[r2SCAN] Mo2VInSe6 (P3m1, trigonal): K0 = 34 GPa
[HSE06] FeIn2Te4 (Cm): calculated Eg (direct) = 1.31 eV
[PBEsol] Pd14Co2S7 (Fmm2, orthorhombic): heat of formation = -0.28 eV/atom
[r2SCAN] Al2Co (C2/m, monoclinic): mean atomic volume = 13.2 Å^3/atom
[r2SCAN] CuCa2Se3 (P-3m1, trigonal): mean atomic volume = 24.1 Å^3/atom
[r2SCAN+rVV10] CoMnAsF (Pm, monoclinic) (remark: the magnetic order is undecided): net magnetic moment μ = 0.29 Bohr magnetons per atom
[r2SCAN+rVV10] Cd2AsSe4F (P1, triclinic): density ρ = 5.02 g/cm3, energy above the lowest-energy combination of other phases = 108 meV/atom, energy of cohesion = 2.86 eV/atom
[r2SCAN] SnZr6Si2 (P4/mbm, tetragonal): net magnetic moment μ = 0.00 Bohr magnetons per atom
[r2SCAN] WMo2N6 (Pm): net magnetic moment μ = 0.00 Bohr magnetons per atom
[r2SCAN] Mn2Te3 (P-31c, trigonal): maximum local magnetic moment = 4.18 μ_B, magnetic polarization J = 0.70 T, modulus of the electron spin polarization P(EF) = 94 %, energetic preference for ferromagnetism over the lowest-lying alternative ordering = 51 meV per magnetic atom
[r2SCAN+rVV10] Y2Mn2Te5 (Immm): density ρ = 5.27 g/cm3, energy above the lowest-energy combination of other phases = 67 meV/atom, energy of cohesion = 4.25 eV/atom
[r2SCAN] ZnAg2Tc (P-3m1, trigonal) (remark: the magnetic order is undecided): net magnetic moment μ = 0.03 Bohr magnetons per atom
[r2SCAN+U] CuCd3O4 (Pm): heat of formation = -1.06 eV/atom
[r2SCAN] YScB2O6 (P-1): density ρ = 4.09 g/cm3, energy above the lowest-energy combination of other phases = 20 meV/atom
[r2SCAN] AlRu2Mn2 (I4/mmm, tetragonal): heat of formation = -0.36 eV/atom
[r2SCAN] HfCaO (Cm, monoclinic): net magnetic moment μ = 0.00 Bohr magnetons per atom